First-principles data

compound; symmetry; system; theory; remark; result
RhSi; P2₁/c, no. 14; holes; r²SCAN+SOC; The undoped crystal's own electrons and holes change the coefficient by 10 μV/K or more up to 10²⁰ per cm³ at 300 K, up to 10²¹ at 600 K and up to 10²¹ at 900 K, and the second set's often at heavier doping and lower temperature too. Those values, of which some even have their sign reversed, hang on the overlap, and on giving electrons and holes the same relaxation time. HSE06 gives these bands no gap; "peak τ-scaled power factor σS²/τ at 300 K 1.7 ×10¹⁰ W/(m K² s); peak τ-scaled power factor σS²/τ at 600 K 4.6 ×10¹⁰ W/(m K² s); peak τ-scaled power factor σS²/τ at 900 K 6.6 ×10¹⁰ W/(m K² s)"
O₆PdSr₄; R3̄c, no. 167; n-type conduction; r²SCAN+SOC; -; "peak τ-scaled power factor σS²/τ at 300 K 19 ×10¹⁰ W/(m K² s); peak τ-scaled power factor σS²/τ at 600 K 26 ×10¹⁰ W/(m K² s); peak τ-scaled power factor σS²/τ at 900 K 26 ×10¹⁰ W/(m K² s)"
AgAsIn₂Te₂; I4̄m2, no. 119; holes; HSE06+SOC; -; "peak relaxation-time-normalized power factor at 300 K with S at least 100 μV K⁻¹ in absolute value 5.1 ×10¹⁰ W/(m K² s); peak relaxation-time-normalized power factor at 600 K with S at least 100 μV K⁻¹ in absolute value 19 ×10¹⁰ W/(m K² s)"
Ba₆H₂₆Mg₇; Immm, no. 71; holes; r²SCAN+SOC; -; "peak τ-scaled power factor σS²/τ at 300 K 8.5 ×10¹⁰ W/(m K² s); peak τ-scaled power factor σS²/τ at 600 K 12 ×10¹⁰ W/(m K² s); peak τ-scaled power factor σS²/τ at 900 K 13 ×10¹⁰ W/(m K² s)"
churchite-type YPO₄·2H₂O; -; n-type conduction; HSE06+SOC; -; "peak τ-scaled power factor σS²/τ at 300 K 3.0 ×10¹⁰ W/(m K² s); peak τ-scaled power factor σS²/τ at 600 K 7.2 ×10¹⁰ W/(m K² s); peak τ-scaled power factor σS²/τ at 900 K 11 ×10¹⁰ W/(m K² s)"
Li₂MgO₄Si; P2₁/c, no. 14; n-type conduction; HSE06+SOC; -; "peak τ-scaled power factor σS²/τ at 300 K 3.0 ×10¹⁰ W/(m K² s); peak τ-scaled power factor σS²/τ at 600 K 8.2 ×10¹⁰ W/(m K² s); peak τ-scaled power factor σS²/τ at 900 K 15 ×10¹⁰ W/(m K² s)"
PtS₂; R3̄m, no. 166; n-type conduction; HSE06+SOC; -; peak relaxation-time-normalized power factor at 300 K with S at least 100 μV K⁻¹ in absolute value 32 ×10¹⁰ W/(m K² s)
scheelite-type GeO₄Th; -; n-type conduction; r²SCAN+SOC; -; peak relaxation-time-normalized power factor at 300 K with S at least 100 μV K⁻¹ in absolute value 3.1 ×10¹⁰ W/(m K² s)
CuTaS3; Pnma; holes; r²SCAN+SOC; The undoped crystal's own electrons and holes change the coefficient by 10 μV/K or more up to 10¹⁹ per cm³ at 600 K and up to 10²⁰ at 900 K, and the second set's often at heavier doping and lower temperature too. Those values, of which some even have their sign reversed, hang on the gap, and on giving electrons and holes the same relaxation time. r2SCAN usually makes a gap too narrow. HSE06 gives these bands a gap of 1.15 eV; "peak τ-scaled power factor σS²/τ at 300 K 13 ×10¹⁰ W/(m K² s); peak τ-scaled power factor σS²/τ at 600 K 29 ×10¹⁰ W/(m K² s); peak τ-scaled power factor σS²/τ at 900 K 41 ×10¹⁰ W/(m K² s)"
Al₂GeS; I4̄2d, no. 122; holes; HSE06+SOC; -; "peak τ-scaled power factor σS²/τ at 300 K 33 ×10¹⁰ W/(m K² s); peak τ-scaled power factor σS²/τ at 600 K 71 ×10¹⁰ W/(m K² s); peak τ-scaled power factor σS²/τ at 900 K 92 ×10¹⁰ W/(m K² s)"
In₃ScTe₆Y₂; C2/m, no. 12; n-type conduction; r²SCAN+SOC; The undoped crystal's own electrons and holes change the coefficient by 10 μV/K or more up to 10²⁰ per cm³ at 300 K, up to 10²¹ at 600 K and up to 10²¹ at 900 K, and the second set's often at heavier doping and lower temperature too. Those values hang on the overlap, and on giving electrons and holes the same relaxation time. r2SCAN can close a real gap. HSE06 gives these bands no gap; peak relaxation-time-normalized power factor at 300 K with S at least 100 μV K⁻¹ in absolute value 15 ×10¹⁰ W/(m K² s)
HgGeSe; Pmn21; holes; r²SCAN+SOC; The undoped crystal's own electrons and holes change the coefficient by 10 μV/K or more up to 10¹⁹ per cm³ at 600 K and up to 10²⁰ at 900 K, and the second set's often at heavier doping and lower temperature too. Those values, of which some even have their sign reversed, hang on the gap, and on giving electrons and holes the same relaxation time. r2SCAN usually makes a gap too narrow. HSE06 gives these bands a gap of 0.45 eV; "peak τ-scaled power factor σS²/τ at 300 K 14 ×10¹⁰ W/(m K² s); peak τ-scaled power factor σS²/τ at 600 K 37 ×10¹⁰ W/(m K² s); peak τ-scaled power factor σS²/τ at 900 K 66 ×10¹⁰ W/(m K² s)"
In₂Se₂Te; I4₁md, no. 109; holes; HSE06+SOC; -; peak relaxation-time-normalized power factor at 300 K with S at least 100 μV K⁻¹ in absolute value 2.6 ×10¹⁰ W/(m K² s)
O₄PbU; Pbcm, no. 57; holes; HSE06+SOC; -; "peak τ-scaled power factor σS²/τ at 300 K 4.0 ×10¹⁰ W/(m K² s); peak τ-scaled power factor σS²/τ at 600 K 10 ×10¹⁰ W/(m K² s); peak τ-scaled power factor σS²/τ at 900 K 16 ×10¹⁰ W/(m K² s)"
Ba₃O₄Zn; R3̄c, no. 167; n-type conduction; HSE06+SOC; -; "peak τ-scaled power factor σS²/τ at 300 K 8.5 ×10¹⁰ W/(m K² s); peak τ-scaled power factor σS²/τ at 600 K 20 ×10¹⁰ W/(m K² s); peak τ-scaled power factor σS²/τ at 900 K 32 ×10¹⁰ W/(m K² s)"
BaCuS₃Sc; Cmcm, no. 63; holes; HSE06+SOC; -; "peak τ-scaled power factor σS²/τ at 300 K 7.6 ×10¹⁰ W/(m K² s); peak τ-scaled power factor σS²/τ at 600 K 22 ×10¹⁰ W/(m K² s); peak τ-scaled power factor σS²/τ at 900 K 35 ×10¹⁰ W/(m K² s)"
ErHCl; R-3m; electrons; HSE06; -; "peak τ-scaled power factor σS²/τ at 300 K 3.4 ×10¹⁰ W/(m K² s); peak τ-scaled power factor σS²/τ at 600 K 9.9 ×10¹⁰ W/(m K² s); peak τ-scaled power factor σS²/τ at 900 K 16 ×10¹⁰ W/(m K² s)"
In₂S₃; R3̄c, no. 167; holes; HSE06+SOC; -; "peak τ-scaled power factor σS²/τ at 300 K 19 ×10¹⁰ W/(m K² s); peak τ-scaled power factor σS²/τ at 600 K 47 ×10¹⁰ W/(m K² s); peak τ-scaled power factor σS²/τ at 900 K 68 ×10¹⁰ W/(m K² s)"
Nb2O3; R-3; holes; HSE06+SOC; -; "peak τ-scaled power factor σS²/τ at 300 K 4.1 ×10¹⁰ W/(m K² s); peak τ-scaled power factor σS²/τ at 600 K 9.7 ×10¹⁰ W/(m K² s); peak τ-scaled power factor σS²/τ at 900 K 13 ×10¹⁰ W/(m K² s)"
β′-As2Te3; P21/m; holes; r²SCAN+SOC; The undoped crystal's own electrons and holes change the coefficient by 10 μV/K or more up to 10¹⁹ per cm³ at 600 K and up to 10²⁰ at 900 K, and the second set's often at heavier doping and lower temperature too. Those values, of which some even have their sign reversed, hang on the gap, and on giving electrons and holes the same relaxation time. r2SCAN usually makes a gap too narrow. In the DFT code and without spin-orbit coupling, HSE06 gives these bands a gap of 0.62 eV; "peak τ-scaled power factor σS²/τ at 300 K 12 ×10¹⁰ W/(m K² s); peak τ-scaled power factor σS²/τ at 600 K 35 ×10¹⁰ W/(m K² s); peak τ-scaled power factor σS²/τ at 900 K 56 ×10¹⁰ W/(m K² s)"
tetragonal O₃SnSr; -; n-type conduction; HSE06+SOC; -; "peak τ-scaled power factor σS²/τ at 300 K 2.3 ×10¹⁰ W/(m K² s); peak τ-scaled power factor σS²/τ at 600 K 6.3 ×10¹⁰ W/(m K² s); peak τ-scaled power factor σS²/τ at 900 K 11 ×10¹⁰ W/(m K² s)"
O₄RhTa; I4₁md, no. 109; n-type conduction; r²SCAN+SOC; The undoped crystal's own electrons and holes change the coefficient by 10 μV/K or more up to 10¹⁸ per cm³ at 900 K, and the second set's often at heavier doping and lower temperature too. Those values hang on the gap, and on giving electrons and holes the same relaxation time. r2SCAN usually makes a gap too narrow. HSE06 gives these bands a gap of 2.72 eV; "peak τ-scaled power factor σS²/τ at 300 K 12 ×10¹⁰ W/(m K² s); peak τ-scaled power factor σS²/τ at 600 K 22 ×10¹⁰ W/(m K² s); peak τ-scaled power factor σS²/τ at 900 K 27 ×10¹⁰ W/(m K² s)"
AgSScSe; R3m, no. 160; holes; HSE06+SOC; -; "peak relaxation-time-normalized power factor at 300 K with S at least 100 μV K⁻¹ in absolute value 2.7 ×10¹⁰ W/(m K² s); peak relaxation-time-normalized power factor at 600 K with S at least 100 μV K⁻¹ in absolute value 14 ×10¹⁰ W/(m K² s)"
Sr3Y(BO3)3; R-3; holes; HSE06+SOC; The holes are so heavy that they may hop rather than move in bands, which the calculation assumes; "peak τ-scaled power factor σS²/τ at 300 K 8.9 ×10¹⁰ W/(m K² s); peak τ-scaled power factor σS²/τ at 600 K 8.3 ×10¹⁰ W/(m K² s); peak τ-scaled power factor σS²/τ at 900 K 7.5 ×10¹⁰ W/(m K² s)"